At the DD-r²SCAN level, Al on N's site in wurtzite AlN [P63mc] (net spin 1 μB at charge -1 and 0 μB at charge -2) shows a mass-weighted displacement ΔQ between the charge states (-1/-2) of 1.47 amu^½ Å and a largest displacement of an atom between the charge states (-1/-2) of 0.15 Å.

At the DD-r²SCAN level, potassium substituting for gallium in monoclinic Ga$_{2}$O$_{3}$ (Ga sublattice position coordinated by 6 O atoms, mean separation 2.00 Å, total spin magnetization 1 μB (charge state +1), 0 μB (charge state 0)) (remark: the same atoms are lower as another defect) shows a mass-weighted displacement ΔQ between the charge states (+1/0) of 2.58 amu^½ Å and a largest displacement of an atom between the charge states (+1/0) of 0.19 Å.

At the HSE06 level, the indium–indium complex ($\mathrm{In_{Si}}$–$\mathrm{In_{Si}}$) in c-Si (M$_{tot}$ = 0 μ_B at q = 0, M$_{tot}$ = 1 μ_B at q = -1) shows a mass-weighted displacement ΔQ between the charge states (0/-1) of 2.16 amu^½ Å and a largest displacement of an atom between the charge states (0/-1) of 0.13 Å.

At the r2SCAN level, germanium substituting for zinc in sphalerite ZnSe (M$_{tot}$ = 0 μ_B at q = +2, M$_{tot}$ = 1 μ_B at q = +1) shows a mass-weighted displacement ΔQ between the charge states (+2/+1) of 3.13 amu^½ Å and a largest displacement of an atom between the charge states (+2/+1) of 0.14 Å.

At the HSE06 level, the iron–fluorine complex ($\mathrm{Fe_{Ga}}$–$\mathrm{F_{i}}$) in wurtzite GaN (total spin moment of 3 μB in the +1 charge state and 4 μB in the 0 charge state, with a metastable structure in the +1 charge state) (remark: the same atoms are lower as another defect; the pair isn't bound at some charges; one charge would lose its carrier to a band) shows a mass-weighted displacement ΔQ between the charge states (+1/0) of 1.03 amu^½ Å and a largest displacement of an atom between the charge states (+1/0) of 0.05 Å.

According to HSE06, nickel substituting for lanthanum in hexagonal La$_{2}$O$_{3}$ (M$_{tot}$ = 6 μ_B at q = +3, M$_{tot}$ = 5 μ_B at q = +2) (remark: the same atoms are lower as another defect; the spin is unsure) has a mass-weighted displacement ΔQ between the charge states (+3/+2) of 3.42 amu^½ Å and a largest displacement of an atom between the charge states (+3/+2) of 0.16 Å.

At the HSE06 level, the carbon–vacancy complex ($\mathrm{C_{N}}$–$\mathrm{V_{N}}$) in beta-Si$_{3}$N$_{4}$ [P6$_{3}$/m] (3-fold Si-coordinated N site (mean distance 1.74 Å) and 3-fold Si-coordinated N site (mean distance 1.74 Å), total magnetic moment 0 μB for q = -2 and 1 μB for q = -3) (remark: the pair isn't bound at some charges) shows a mass-weighted displacement ΔQ between the charge states (-2/-3) of 1.43 amu^½ Å and a largest displacement of an atom between the charge states (-2/-3) of 0.16 Å.

At the HSE06 level, the aluminum–hydrogen complex ($\mathrm{Al_{Si}}$–$\mathrm{H_{i}}$) in 4H-SiC [P6$_{3}$mc] (at the k site of Si, total magnetic moment 1 μ_B for q = -1 and 0 μ_B for q = -2) (remark: one charge is never the lowest (negative U); the pair isn't bound at some charges) shows a mass-weighted displacement ΔQ between the charge states (-1/-2) of 1.10 amu^½ Å and a largest displacement of an atom between the charge states (-1/-2) of 0.26 Å.

At the HISS level, scandium substituting for hafnium in ferroelectric orthorhombic HfO$_{2}$ (M$_{tot}$ = 2 μ_B at q = +1, M$_{tot}$ = 1 μ_B at q = 0) (remark: the same atoms are lower as another defect) shows a mass-weighted displacement ΔQ between the charge states (+1/0) of 3.44 amu^½ Å and a largest displacement of an atom between the charge states (+1/0) of 0.18 Å.

According to r2SCAN, the germanium–sodium complex ($\mathrm{Ge_{Si}}$–$\mathrm{Na_{i}}$) in α-quartz SiO$_{2}$ (total spin moment of 1 μB in the 0 charge state and 0 μB in the -1 charge state, with a metastable structure in the 0 charge state) (remark: it has rearranged away from the named sites; one charge is never the lowest (negative U)) has a mass-weighted displacement ΔQ between the charge states (0/-1) of 2.92 amu^½ Å and a largest displacement of an atom between the charge states (0/-1) of 0.18 Å.

At the HSE06 level, fluorine at an interstitial site in bixbyite In$_{2}$O$_{3}$ [Ia$\bar{3}$] (M$_{tot}$ = 1 μ_B at q = 0, M$_{tot}$ = 0 μ_B at q = -1) shows a mass-weighted displacement ΔQ between the charge states (0/-1) of 5.68 amu^½ Å and a largest displacement of an atom between the charge states (0/-1) of 0.69 Å.

According to HISS, the vacancy–hydrogen complex ($\mathrm{V_{O}}$–$\mathrm{H_{i}}$) in HfZrO$_{4}$ [Pc] (O site, 1 Hf + 2 Zr neighbours at a mean 2.11 Å, net moment 0 μB at charge -1 and 1 μB at charge -2, metastable form at charge -1) has a mass-weighted displacement ΔQ between the charge states (-1/-2) of 3.21 amu^½ Å and a largest displacement of an atom between the charge states (-1/-2) of 0.25 Å.

At the HSE06 level, arsenic substituting for zinc in wurtzite ZnO (M$_{tot}$ = 0 μ_B at q = +3, M$_{tot}$ = 1 μ_B at q = +2) (remark: one charge is never the lowest (negative U)) shows a mass-weighted displacement ΔQ between the charge states (+3/+2) of 2.36 amu^½ Å and a largest displacement of an atom between the charge states (+3/+2) of 0.18 Å.

According to HSE06, interstitial zinc near the interface between amorphous SiO$_{2}$ and amorphous InGaZnO$_{4}$ in model 2 (d = 0.7 Å from interface 1 into a-SiO$_{2}$, bonding: 4 O (q = +2), 4 O (q = 0)) (remark: one site in one model; includes a wider rearrangement of the stack; not converged with the cell's size; this method missed its lab check; includes rebonding) has a mass-weighted displacement ΔQ between the charge states (+2/0) of 33.6 amu^½ Å.

According to DD-r²SCAN, bismuth substituting for yttrium in cubic Y$_{2}$O$_{3}$ [Ia$\bar{3}$] (Y sublattice position coordinated by 6 O atoms, mean separation 2.28 Å, total spin magnetization 1 μB (charge state +1), 0 μB (charge state 0)) (remark: one charge is never the lowest (negative U)) has a mass-weighted displacement ΔQ between the charge states (+1/0) of 1.54 amu^½ Å and a largest displacement of an atom between the charge states (+1/0) of 0.13 Å.

According to r2SCAN, zinc substituting for tin in rutile SnO$_{2}$ [P4$_{2}$/mnm] (M$_{tot}$ = 2 μ_B at q = 0, M$_{tot}$ = 1 μ_B at q = -1) (remark: the same atoms are lower as another defect) has a mass-weighted displacement ΔQ between the charge states (0/-1) of 0.71 amu^½ Å and a largest displacement of an atom between the charge states (0/-1) of 0.03 Å.